DFT results

monoclinic Mg3Zn2O5 in #12, +1.5% biaxial strain in the (010) plane by r2SCAN -> calculated bandgap energy 3.12 eV
tetragonal YbCu2Si2 in #139 by r2SCAN+rVV10 (remark: doubtful: it includes the strain energy of another functional's geometry) -> formation energy per atom -0.56 eV/atom
orthorhombic Zr2Ni2Si in #71 by PET-OMat-S (machine-learned potential) -> Hill shear modulus 52.28 GPa, modulus of elasticity (Hill average) 140.5 GPa, Poisson's ratio (Hill) 0.344, longitudinal wave velocity of the polycrystalline aggregate 5.609 km s⁻¹, transverse acoustic velocity v_T in polycrystalline form 2.734 km s⁻¹, Debye temperature (elastic) 366.2 K
trigonal NaCaLaH6 in #143 by TASK (remark: doubtful) -> hole effective mass m_h* harmonically averaged over directions 1.911 mₑ
trigonal Cd4Mg2STe5 in #156 by PBEsol (remark: without LO-TO splitting) -> top zone-centre optical mode 289 1/cm
CdHg3ZnSe5 in R3m by PET-OMat-S (machine-learned potential) -> elastic constant C44 14.27 GPa, Poisson's ratio (Hill) 0.337, longitudinal wave velocity of the polycrystalline aggregate 3.110 km s⁻¹, transverse acoustic velocity v_T in polycrystalline form 1.542 km s⁻¹, Debye temperature (elastic) 167.3 K
trigonal HgZn3S2Te2 in #156 by LDA (remark: doubtful: it includes the strain energy of another functional's geometry) -> formation energy per atom -0.42 eV/atom
tetragonal Li4Pd4Ge in #139 by HSE06 -> calculated bandgap energy 0.00 eV
hexagonal Ge3Si in #187 by optB86b-vdW (remark: doubtful: it includes the strain energy of another functional's geometry) -> formation energy per atom 0.03 eV/atom
BaTiP2O8 in P-3m1 by r2SCAN -> formation energy per atom -3.01 eV/atom
antifluorite dicalcium silicide, +3% uniaxial strain along [001] by LDA -> strain energy E_s 6.418 meV/atom, uniaxial stress (tension positive) 2.435 GPa
orthorhombic TaNb5 in #65 by HSE06 -> N(E) within ~0.2 eV of E_F 1.203 states/eV per atom
tetragonal Ba2CrO4 in #139 by r2SCAN (remark: without LO-TO splitting) -> top zone-centre optical mode 481 1/cm
K2SrLa3Ca6 in I4mm by HSE06 -> formation energy per atom 0.12 eV/atom
rhombohedral NaLaHf2O6 in #146 by r2SCAN -> lowest Γ-point phonon frequency excluding acoustic modes (imaginary reported as negative) 63.63 1/cm, mean electronic dielectric constant ε_∞ 4.237, long-wavelength refractive index n_∞ averaged over polarisation directions 2.058, birefringence n_∥ − n_⊥ relative to the optic axis -0.044
Ta2TiSiC4 in P3m1 by HSE06 -> N(E) within ~0.2 eV of E_F 0.340 states/eV per atom, Hill shear modulus 84.72 GPa, modulus of elasticity (Hill average) 223.5 GPa, elastic constant C11 337.6 GPa, elastic constant C12 129.6 GPa, elastic constant C13 140.2 GPa